First-principles data

Within r2SCAN (CP2K, on a learned potential's structure, mesh ang: 28, transmission mesh ang: 130), the Σ7 twist interface between two Ru(0001) grains is found to have a specific GB resistivity γ of 0.541 fΩ m². the B-on-Si defect in atomic layer 3 (site 1, next to 4 Si atoms) of the Si/amorphous Ti<sub>0.50</sub>Si<sub>0.50</sub> junction, wide sample 1 was studied in a tunnelling model on r2SCAN (our DFT code, unrelaxed), where its log10(contact resistivity in ohm-cm²) equals -8.82. Within HSE06 (our DFT code, on a learned potential's structure, coarse mesh), a Σ = 9 (114) CSL boundary in tungsten (second configuration) doped with Cl interstitially at site 2 and substitutionally at the spacious host site is found to have a segregation energy normalized by the number of defects of -3.18 eV. Within HSE06 (our DFT code, unrelaxed, spin orbit: False), In for Si in the film (site 10, with 5 Ti and 3 Si as neighbours) at a contact of amorphous Ti0.50Si0.50 on Si, wide sample 6 is found to have an E<sub>seg</sub> relative to the bulk of -0.6 eV and an electron injection barrier shift of 0.005 eV.